According to PBEsol+DMFT, the Zr_Ti defect (site 1 of 3) in hafnium titanium nitride (HfTi₅N₅) (C2/m) (6.67% Zr) has a largest persistent d-electron local moment in the paramagnet of 0.143 μB and a largest equal-time local magnetic moment of any d shell of 1.518 μB.
According to PBEsol+DMFT, a neutral Ge-on-Co antisite in Fe6CoGe (P4/mmm) (32-atom cell) has a largest persistent d-electron local moment in the paramagnet of 2.232 μB and a largest equal-time local magnetic moment of any d shell of 2.531 μB.
At the PBEsol+DMFT level, Cr₂In₄SSe₇ (Cm) shows a largest persistent d-electron local moment in the paramagnet of 3.635 μB and a largest equal-time local magnetic moment of any d shell of 3.809 μB.
According to PBEsol+DMFT, CoIrAl6 (Cm) has a largest persistent d-electron local moment in the paramagnet of 0.663 μB, a largest equal-time local magnetic moment of any d shell of 1.565 μB and a quasiparticle mass renormalisation of 1.586.
At the PBEsol+DMFT level, the Te_P defect (site 3 of 4) in hafnium nickel phosphide (Hf₄Ni₃P₈) (P4̄m2) (12.5% Te) shows a largest persistent d-electron local moment in the paramagnet of 0.058 μB and a largest equal-time local magnetic moment of any d shell of 0.965 μB.
At the PBEsol+DMFT level, V substituting for Ta in TaSnPtS6 (P1) (1 in 4) shows a largest persistent d-electron local moment in the paramagnet of 2.644 μB and a largest equal-time local magnetic moment of any d shell of 2.881 μB.
According to PBEsol+DMFT, Ag₃Mn₃Na₃STe₅ (P3) (far pair) (remark: not the ground state) has a largest persistent d-electron local moment in the paramagnet of 4.830 μB and a largest equal-time local magnetic moment of any d shell of 4.848 μB.
According to PBEsol+DMFT, the (100) surface of Fe3Pt2Ni (C2/m) (19.2 Å film) has a largest persistent d-electron local moment in the paramagnet of 2.671 μB and a largest equal-time local magnetic moment of any d shell of 2.863 μB.
At the PBEsol+DMFT level, TiFe2Co5 (I4/mmm) shows a largest persistent d-electron local moment in the paramagnet of 2.411 μB and a largest equal-time local magnetic moment of any d shell of 2.678 μB.
According to PBEsol+DMFT, a (0001)-oriented film of Pt₂Au intermetallic (about 14 Å thick ({111} on the underlying cubic axes), with Pd for the outermost Pt) has a largest persistent d-electron local moment in the paramagnet of 0.054 μB, a largest equal-time local magnetic moment of any d shell of 0.610 μB and a quasiparticle mass renormalisation of 1.036.
According to PBEsol+DMFT, a (100)-oriented film of TiAu intermetallic (about 14 Å thick, with Pt for the outermost Au) has a largest persistent d-electron local moment in the paramagnet of 0.509 μB, a largest equal-time local magnetic moment of any d shell of 1.733 μB and a quasiparticle mass renormalisation of 1.399.
According to PBEsol+DMFT, a (100) film of Ta2WB2 (about 12 Å thick (on the ordered crystal's own axes), with Ti for the outermost Ta) has a largest persistent d-electron local moment in the paramagnet of 0.121 μB, a largest equal-time local magnetic moment of any d shell of 1.549 μB and a quasiparticle mass renormalisation of 1.036.